DFT results

AlGe$_2$Pd$_8$ (space group #12) was studied in r2SCAN, where its intensity reflection coefficient at 450 nm equals 53 %, its intensity reflection coefficient at 550 nm equals 55 %, its intensity reflection coefficient at 633 nm equals 57 % and its intensity reflection coefficient at 650 nm equals 56 %.

Within r2SCAN, AlPd$_5$Zn$_2$ (space group #139) is found to have an intensity reflection coefficient at 450 nm of 56 %, an intensity reflection coefficient at 550 nm of 62 %, an intensity reflection coefficient at 633 nm of 64 % and an intensity reflection coefficient at 650 nm of 64 %.

InLaY (space group #194) was studied in r2SCAN, where its intensity reflection coefficient at 450 nm equals 49 %, its intensity reflection coefficient at 550 nm equals 51 %, its intensity reflection coefficient at 633 nm equals 53 % and its intensity reflection coefficient at 650 nm equals 53 %.

Al$_2$Cu$_4$FeZn (space group #123) was studied in r2SCAN, where its intensity reflection coefficient at 450 nm equals 54 %, its intensity reflection coefficient at 550 nm equals 49 %, its intensity reflection coefficient at 633 nm equals 51 % and its intensity reflection coefficient at 650 nm equals 52 %.

Within r2SCAN, CrNb$_6$Rh (space group #139) is found to have an intensity reflection coefficient at 450 nm of 59 %, an intensity reflection coefficient at 550 nm of 61 %, an intensity reflection coefficient at 633 nm of 67 % and an intensity reflection coefficient at 650 nm of 68 %.

CuMn$_3$Ti$_4$ (space group #47) was studied in r2SCAN, where its intensity reflection coefficient at 450 nm equals 41 %, its intensity reflection coefficient at 550 nm equals 45 %, its intensity reflection coefficient at 633 nm equals 48 % and its intensity reflection coefficient at 650 nm equals 49 %.

CoGa$_6$Y (space group #123) was studied in r2SCAN, where its intensity reflection coefficient at 450 nm equals 55 %, its intensity reflection coefficient at 550 nm equals 57 %, its intensity reflection coefficient at 633 nm equals 58 % and its intensity reflection coefficient at 650 nm equals 58 %.

Within r2SCAN, Mg$_3$Pt$_2$Zn$_2$ (space group #12) is found to have an intensity reflection coefficient at 450 nm of 23 %, an intensity reflection coefficient at 550 nm of 74 %, an intensity reflection coefficient at 633 nm of 82 % and an intensity reflection coefficient at 650 nm of 82 %.

PtRh$_2$Sc (space group #123) was studied in r2SCAN, where its intensity reflection coefficient at 450 nm equals 54 %, its intensity reflection coefficient at 550 nm equals 56 %, its intensity reflection coefficient at 633 nm equals 71 % and its intensity reflection coefficient at 650 nm equals 72 %.

Within r2SCAN, Ga$_4$La$_2$Pd$_5$ (space group #69) is found to have an intensity reflection coefficient at 450 nm of 42 %, an intensity reflection coefficient at 550 nm of 52 %, an intensity reflection coefficient at 633 nm of 56 % and an intensity reflection coefficient at 650 nm of 57 %.

Within r2SCAN, dizirconium silicide (Zr$_2$Si) (space group #140) is found to have an intensity reflection coefficient at 450 nm of 51 %, an intensity reflection coefficient at 550 nm of 49 %, an intensity reflection coefficient at 633 nm of 54 % and an intensity reflection coefficient at 650 nm of 53 %.

Within r2SCAN, Au$_3$Ca$_2$Ga$_5$ (space group #72) is found to have an intensity reflection coefficient at 450 nm of 53 %, an intensity reflection coefficient at 550 nm of 61 %, an intensity reflection coefficient at 633 nm of 62 % and an intensity reflection coefficient at 650 nm of 63 %.

Cd$_4$Li$_3$Sc (space group #123) was studied in r2SCAN, where its intensity reflection coefficient at 450 nm equals 68 %, its intensity reflection coefficient at 550 nm equals 61 %, its intensity reflection coefficient at 633 nm equals 63 % and its intensity reflection coefficient at 650 nm equals 64 %.

CoIr$_2$MnTa$_2$Zn$_2$ (space group #115) was studied in r2SCAN, where its intensity reflection coefficient at 450 nm equals 49 %, its intensity reflection coefficient at 550 nm equals 48 %, its intensity reflection coefficient at 633 nm equals 47 % and its intensity reflection coefficient at 650 nm equals 47 %.

AgBPd$_3$ (space group #38) was studied in r2SCAN, where its intensity reflection coefficient at 450 nm equals 48 %, its intensity reflection coefficient at 550 nm equals 53 %, its intensity reflection coefficient at 633 nm equals 57 % and its intensity reflection coefficient at 650 nm equals 58 %.

Within r2SCAN+rVV10, Y8CuTe4Se3 (space group R-3m) is found to have an intensity reflection coefficient at 450 nm of 23 %, an intensity reflection coefficient at 550 nm of 22 %, an intensity reflection coefficient at 633 nm of 33 % and an intensity reflection coefficient at 650 nm of 36 %.

Au$_6$Ba$_2$GaSi (space group #225) was studied in r2SCAN, where its intensity reflection coefficient at 450 nm equals 37 %, its intensity reflection coefficient at 550 nm equals 28 %, its intensity reflection coefficient at 633 nm equals 49 % and its intensity reflection coefficient at 650 nm equals 53 %.

Within r2SCAN, SnSr$_2$Zn$_2$ (space group #12) is found to have an intensity reflection coefficient at 450 nm of 51 %, an intensity reflection coefficient at 550 nm of 50 %, an intensity reflection coefficient at 633 nm of 48 % and an intensity reflection coefficient at 650 nm of 48 %.

Within r2SCAN, GaMgSn$_2$ (space group #65) is found to have an intensity reflection coefficient at 450 nm of 80 %, an intensity reflection coefficient at 550 nm of 83 %, an intensity reflection coefficient at 633 nm of 84 % and an intensity reflection coefficient at 650 nm of 85 %.

Within r2SCAN, ScRu (space group Imma) is found to have an intensity reflection coefficient at 450 nm of 52 %, an intensity reflection coefficient at 550 nm of 54 %, an intensity reflection coefficient at 633 nm of 55 % and an intensity reflection coefficient at 650 nm of 56 %.

AuGaNbZn (space group #47) was studied in r2SCAN, where its intensity reflection coefficient at 450 nm equals 44 %, its intensity reflection coefficient at 550 nm equals 42 %, its intensity reflection coefficient at 633 nm equals 43 % and its intensity reflection coefficient at 650 nm equals 43 %.

Within r2SCAN, BaGa$_3$Rh (space group #74) is found to have an intensity reflection coefficient at 450 nm of 55 %, an intensity reflection coefficient at 550 nm of 55 %, an intensity reflection coefficient at 633 nm of 56 % and an intensity reflection coefficient at 650 nm of 55 %.

Within r2SCAN, Sc$_4$YZn$_5$ (space group #123) is found to have an intensity reflection coefficient at 450 nm of 46 %, an intensity reflection coefficient at 550 nm of 48 %, an intensity reflection coefficient at 633 nm of 49 % and an intensity reflection coefficient at 650 nm of 50 %.

CeNi4Si (space group Cmmm) was studied in r2SCAN, where its intensity reflection coefficient at 450 nm equals 54 %, its intensity reflection coefficient at 550 nm equals 60 %, its intensity reflection coefficient at 633 nm equals 64 % and its intensity reflection coefficient at 650 nm equals 65 %.

Within r2SCAN+rVV10, CuIrTe$_4$ (space group #12) is found to have an intensity reflection coefficient at 450 nm of 54 %, an intensity reflection coefficient at 550 nm of 56 %, an intensity reflection coefficient at 633 nm of 59 % and an intensity reflection coefficient at 650 nm of 59 %.

CHfZr (space group #12) was studied in r2SCAN, where its intensity reflection coefficient at 450 nm equals 34 %, its intensity reflection coefficient at 550 nm equals 44 %, its intensity reflection coefficient at 633 nm equals 50 % and its intensity reflection coefficient at 650 nm equals 52 %.

CaGa$_6$Mg$_6$ (space group #71) was studied in r2SCAN, where its intensity reflection coefficient at 450 nm equals 74 %, its intensity reflection coefficient at 550 nm equals 76 %, its intensity reflection coefficient at 633 nm equals 79 % and its intensity reflection coefficient at 650 nm equals 80 %.

CaPd8Zn4 (space group I4/mmm) was studied in r2SCAN, where its intensity reflection coefficient at 450 nm equals 52 %, its intensity reflection coefficient at 550 nm equals 55 %, its intensity reflection coefficient at 633 nm equals 59 % and its intensity reflection coefficient at 650 nm equals 59 %.

FeHf$_2$Pd (space group #123) was studied in r2SCAN, where its intensity reflection coefficient at 450 nm equals 48 %, its intensity reflection coefficient at 550 nm equals 46 %, its intensity reflection coefficient at 633 nm equals 50 % and its intensity reflection coefficient at 650 nm equals 51 %.

Within r2SCAN, O$_6$Ra$_2$ReSc (space group #225) is found to have an intensity reflection coefficient at 450 nm of 18 %, an intensity reflection coefficient at 550 nm of 12 %, an intensity reflection coefficient at 633 nm of 8 % and an intensity reflection coefficient at 650 nm of 7 %.

Ga$_7$Y$_3$Zn$_2$ (space group #65) was studied in r2SCAN, where its intensity reflection coefficient at 450 nm equals 58 %, its intensity reflection coefficient at 550 nm equals 59 %, its intensity reflection coefficient at 633 nm equals 58 % and its intensity reflection coefficient at 650 nm equals 58 %.

Within r2SCAN, Ce$_2$Ir$_2$Pb (space group #127) is found to have an intensity reflection coefficient at 450 nm of 58 %, an intensity reflection coefficient at 550 nm of 58 %, an intensity reflection coefficient at 633 nm of 63 % and an intensity reflection coefficient at 650 nm of 62 %.